Simulation summary

compound, symmetry, case, theory, result
σ-Ta2Al, P42/mnm, "(110) surface, ending in TaAl2 over Ta2Al2 and, on the other side, ending in Ta6Al2 over TaAl2", r2SCAN meta-GGA, average surface energy 2.50 J/m^2; tensile surface stress averaged over both faces and all in-plane directions 1.8 N/m
intermetallic Cu3Al, P4/mmm, "(100) surface plane, top layer CuAl, then 2 Cu and, on the other side, top layer 2 Cu, then CuAl", r2SCAN meta-GGA, average surface energy 1.77 J/m^2; tensile surface stress averaged over both faces and all in-plane directions 1.4 N/m
Ba3Sc2TaO9, P-3m1, "(01-11) surface, ending in Ba3O3 over Sc2TaO6 and, on the other side, ending in Sc2TaO6 over Ba3O3", r2SCAN meta-GGA, average surface energy 1.08 J/m^2; tensile surface stress averaged over both faces and all in-plane directions 2.0 N/m
antiperovskite NiFe3N, -, "(111) surface plane, top layer Fe3Ni, then N and, on the other side, top layer N, then Fe3Ni", r2SCAN meta-GGA, average surface energy 2.01 J/m^2; tensile surface stress averaged over both faces and all in-plane directions 2.3 N/m
Sr2CaSnTe4, P2/m, "(10-1) surface, ending in SrSnTe2 over SrCaTe2 and, on the other side, ending in SrCaTe2 over SrSnTe2", r2SCAN+rVV10, average surface energy 0.41 J/m^2; occupied surface-state level above the bulk VBM 0.27 eV; tensile surface stress averaged over both faces and all in-plane directions 0.5 N/m
La3HfBi5, P63/mcm, "(0001) surface, ending in La3Bi3 over HfBi2 and, on the other side, ending in HfBi2 over La3Bi3", r2SCAN+rVV10, average surface energy 1.04 J/m^2; tensile surface stress averaged over both faces and all in-plane directions 0.4 N/m
intermetallic Ca2NiAl3, P6_3/mmc, "(10-11) surface plane, top layer a half layer of Ca, then Al and, on the other side, top layer a half layer of Ca, then Ca and 2 Al", r2SCAN meta-GGA, average surface energy 1.11 J/m^2; tensile surface stress averaged over both faces and all in-plane directions 1.3 N/m
TeSe, P1, "(011) surface plane, top layer a half layer of Te, then Te and Se and, on the other side, top layer a half layer of Te, then Se", r2SCAN+rVV10, average surface energy 0.28 J/m^2; tensile surface stress averaged over both faces and all in-plane directions 0.4 N/m